Calculated properties

| compound | symmetry | case | theory | remark | result |
|---|---|---|---|---|---|
| Na3OCl | Pm-3m | +2% biaxial strain in the (111) plane, other dimensions held | PBEsol+D3(BJ) | - | directionally averaged hole effective mass (harmonic mean) 1.659 m_e; strain energy 3.701 meV atom⁻¹; average in-plane stress (tensile positive) 1.723 GPa |
| ZnSrAsF | P4/nmm, No. 129 | in the SrZnPF lattice | GGA-PBEsol | without LO-TO splitting | highest-frequency Γ mode without LO–TO splitting 317 cm-1 |